r2SCAN+SOC gives a neutral Al-on-Mo antisite (Al_{Mo}) in MoIr5Al4 in P4/mmm, tetragonal (cell size N_atoms = 40) a near-Fermi-level density of states (DOS, window half-width ≈ 0.4 eV) of 0.273 states/eV per atom.
vdW-DF3-opt1 predicts that the (110) surface of Ti3InAl2 in P4/mmm (8.1 Å film) has a near-Fermi-level density of states (DOS, window half-width ≈ 0.2 eV) of 1.168 states/eV per atom.
PBE0 predicts that neutral interstitial H (H_{i}) in NaSrVF6 in P312, trigonal (cell size N_atoms = 27) (remark: doubtful) has a calculated maximum bandgap in the neighbourhood of the Fermi energy of 2.832 eV.
hybrid DFT (HSE06) gives K2Li4LuScSb4 in C2/m, monoclinic a calculated band gap E_g of 0.91 eV.
DFT (r2SCAN) predicts that O substituting for N (O_{N}) in TaN in I41md, tetragonal (1 of 18 replaced) has a unit-cell parameter a of 2.905 Å, a unit cell dimension c of 10.24 Å, an average of the 6 shortest interatomic distances from the doping site of 2.259 Å and a ΔV_atom/V_atom of 0.196 %.
rev-vdW-DF2 predicts that a freestanding sheet of Pt2S3Se in P21/m, monoclinic (2-layer) has a cleaving energy of 0.37 J m⁻².
DFT (r2SCAN) gives Ca2ScSbO6 in P21/c a volume per atom of 12.2 Å^3/atom.
DFT (r2SCAN) gives Hg substituting for In (Hg_{In}) (site 1 of 4) in In4Al3P6As in R3m, rhombohedral (1 of 12 replaced) a unit-cell parameter a of 4.055 Å, a unit cell dimension c of 70.03 Å, an average of the 4 shortest interatomic distances from the doping site of 2.551 Å and a ΔV_atom/V_atom of -0.231 %.
DFT (PBEsol) gives SrCa7N4H4 in R3m, rhombohedral a bulk elastic modulus of 57 GPa.
r2SCAN+rVV10 predicts that a neutral Ti-on-Mo antisite (Ti_{Mo}) (next to 5 S and 1 Se) in TiMoS2Se2 in Pm, monoclinic (cell size N_atoms = 24) has an avg. 1NN radial relaxation around the defect (+ outward, − inward) of 0.001 Å and a largest atomic shift in the host crystal of 0.036 Å.
SevenNet-l3i5 (machine-learned potential) gives CrIr2Pd in R-3m, rhombohedral an enthalpy of formation of -0.07 eV/atom.
HISS predicts that K3TiNb2O9 in P-3m1, trigonal has a near-Fermi-level density of states (DOS, window half-width ≈ 0.4 eV) of 0.319 states/eV per atom.